DFT results

Cr substituting for Ge in GeSe2 in I-42d (1 in 10) was studied in DFT (LDA), where its total spin magnetic moment of the cell equals 2 μB and its maximum atom-resolved spin moment equals 1.872 μB.
Within r2SCAN+SOC, BeTl2SiTe4 in I-42m (remark: doubtful: it includes the strain energy of another functional's geometry) is found to have an E_f of -0.27 eV atom⁻¹.